When HfO2 in the polar orthorhombic Pca2_1 structure with La replacing 6.25% of the cations and O vacancies on 1.56% (compensating) and 1.56% (uncompensated) of the O sites (zero stress, single Hf30La2O62 SQS, single domain, axis 1 ∥ long axis, axis 3 ∥ P (fluorite reference)) is calculated with DFT-HSE06 (remark: not checked against measurements), the C44 is 93 GPa, the C55 is 77 GPa and the C66 is 114 GPa.
When an O atom (bonded to 1 In, 1 Ga and 1 Zn; 2.47 Å from the defect) at interstitial H (charge -1; as H on metal; nearest metals Zn at 1.7 Å, In at 2.0 Å, Ga at 2.4 Å, Zn at 3.0 Å and Ga at 3.1 Å) in amorphous InGaZnO4 generated with a cooling rate of 3 K/ps is calculated with DFT-r2SCAN (remark: such values missed their lab check; a learned potential made the glass; usually not the lowest form at this charge), the C_Q(¹⁷O) is 5.37 MHz and the electric field gradient asymmetry parameter is 0.32.
We ran DFT-PBEsol on the P(As) defect in zincblende AsIn (No. 216) (neutral charge state) and found that its radial distance R of the 4 nearest In atoms from P is 2.59 Å.
We ran r2SCAN on r2SCAN+rVV10 geometries on a C atom (bonded to O and Mo; one of 5 alike) of intact adsorbed Mo(CO)6 on clean Si-Co-Si trilayer-terminated CoSi2(111) (adsorbed at a surface density of 0.91 × 10¹⁴ per cm²) (remark: at best metastable, as a reacted form is lower) and found that its ground-state QTAIM charge of C is 0.84 e, its Bader charge on core-ionised C, counting the hole's positive charge is 0.20 e, its gain in QTAIM electron population of the adsorbate due to the core hole (exaggerates the charge transfer) is 0.96 and its range of initial-state C 1s core-level shifts among like atoms (max − min) is 0.30 eV.
When the homogeneous gas-phase protolytic reaction between HfCl4 and CH3OH producing Hf(CH3O)Cl3 and HCl is calculated with PBE0-D3(BJ)//ωB97X-D3(BJ) (remark: the same calculation in ωB97M-V missed its lab check on activation energies; the saddle lies below the separated products), the Δ‡H at 298 K (singlet PES, referenced to separated reactants) is -4.2 kJ/mol.
We ran HSE06 ΔSCF on r2SCAN+rVV10 geometries on a C atom (in C3H9HfO3; bonded to 3 H and O; C-O 1.40 Å; one of 2 alike) of reacted Hf(OMe)4 (split into C3H9HfO3 (on O and Si) and CH3O (on Si)) on dehydrated a-SiO2 surface carrying free OH groups (1.4 per nm²) alongside strained, exposed Si atoms (adsorbed at a surface density of 0.69 × 10¹⁴ per cm²) (remark: its lab check passed, but had no case like this; one small patch, and a learned potential made the glass; the surface is metastable, as it has a lower form; other products may be lower) and found that its C 1s XPS binding energy referred to the vacuum level of the surface before adsorption and calibrated to a single measured peak is 291.69 eV.
When a surface N atom (bonded to 2 H and Si, and to Hf of the adsorbate; 0.1 Å above the adsorbate-free surface's top heavy atom) beside intact adsorbed HfBr4 on amorphous Si3N4 surface with 4.3 NH2 and 4.3 NH groups per nm² (adsorbed at a surface density of 0.86 × 10¹⁴ per cm²) is calculated with r2SCAN ΔSCF on r2SCAN+rVV10 geometries (remark: its lab check passed, but had no case like this; one small patch, and a learned potential made the glass; the surface is metastable, as it has a lower form; at best metastable, as a reacted form is lower), the N 1s XPS binding energy referred to the vacuum level of the surface before adsorption and calibrated to a single measured peak is 403.37 eV, the ΔBE(N 1s) vs. the substrate peak is 2.35 eV, the N 1s initial-state shift vs. the substrate line is 1.76 eV and the final-state component of the N 1s CLS (referenced to the substrate line) is 0.59 eV.
We ran harmonic transition-state theory on r2SCAN+rVV10//rev-vdW-DF2 on the bond scission of adsorbed CH3C(NH)NH2 that gives CH3C(N)NH2* and H* on cobalt (0001) (remark: the same calculation in rev-vdW-DF2 missed its lab check on barriers) and found that its log10(kf/s⁻¹) at 200 °C is 5.1, its log10(kf/s⁻¹) at 300 °C is 6.6, its log10(kf/s⁻¹) at 400 °C is 7.6, its log10 of the reverse reaction rate per site in s⁻¹ at unit coverages and 300 °C is -2.3 and its log10 of the reaction probability per incident gas molecule at 300 °C is 0.0.
We ran rev-vdW-DF2 on the CH2OH adsorbate on the Ni/Si-terminated NiSi(111) facet and found that its Bader charge on the adsorbate (net) is -0.69 e, its work function change upon adsorption at one adsorbate per 1.16 nm² is -0.43 eV and its top harmonic vibrational frequency of the adsorbed species is 3341 1/cm.
We ran ωB97M-V//PBE0-D3(BJ) on the gas-phase reaction BMe2(OPh) → BMe2 + OPh (remark: not checked against measurements) and found that its ΔH_diss(298 K) of the bond is 499.2 kJ/mol, its reaction Gibbs free energy at 298 K and 1 bar is 445 kJ/mol, its reaction Gibbs free energy at 500 K and 1 bar is 406 kJ/mol and its reaction Gibbs free energy at 700 K and 1 bar is 366 kJ/mol.
When the Σ5 (11 7 0)/(13 1 0)[001] asymmetric tilt grain boundary in bcc Mo is calculated with RPBE (remark: the same calculation in r2SCAN missed its lab check), the grain boundary energy is 1.871 J m⁻².
We ran LC-ωPBE-D3(BJ)/SMD//B3LYP-D4 with no outer waters on the aqueous conversion of [Al(C4H4O4)(H2O)5]⁺ (octahedral, singlet, ligand bound by 1 carboxyl O) to [Al(C4H4O4)(H2O)4]⁺ (octahedral, singlet, ligand bound by 2 carboxyl O) (balanced by liquid water; ligand, in any protonation state: succinate) (remark: not checked against measurements) and found that its change in standard Gibbs free energy at 25 °C is 2.5 kJ/mol.
When amorphous gallium zinc oxide (1:2 Ga:Zn) with one O replaced by N (O site, pre-defect bonds 1.86/1.87 Å to Ga and 2.00 Å to Zn, EF = EC, vs. ½N2 and ½O2) is calculated with HISS (remark: a learned potential made the glass; not checked against measurements, and a related check on crystals missed; a single hole may be bound too weakly; one site in one model), the E_form, charge state 0 is 4.59 eV.
We ran r2SCAN+rVV10 on one adsorbed Ni atom on the bare (10-10) surface of GaN (remark: this method missed its lab check on metal adatoms; functionals disagree on its spin) and found that its energy of adsorption from the free atom (negative for stable adsorption) is -2.781 eV.
When the aqueous cleavage of the Si-O bond of Si(OH)3-OGe(OH)3 (a cluster model of SiGe's oxide) by water (3 further explicit waters, in pure water, associative path) is calculated with ωB97M-V/SMD//B3LYP-D4 (remark: this method missed its lab check), the IM3 adduct electronic energy (vs. free reactants) is -9.9 kJ/mol, the electronic energy of TS4 (Si–O bond cleavage) relative to the separated reactants is -3.0 kJ/mol and the ΔE_elec of the product complex vs. separated reactants is -47.0 kJ/mol.
We ran r2SCAN+rVV10 with PBEsol's Born charges and ε∞ on perovskite BaTiO3 with 1 Ti vacancy and 2 O vacancies in 8 formula units (lowest arrangement found, stress-free, space group Cm, pseudocubic axes a ≤ b ≤ c, single domain at 0 K and fixed strain) (remark: this method missed its lab check; the cell is polar, so this may be a frozen ferroelectric's response) and found that its lowest principal value of the static dielectric constant κ is 34.8, its intermediate principal value of the static permittivity tensor is 62.7 and its highest principal value of the static permittivity tensor is 82.0.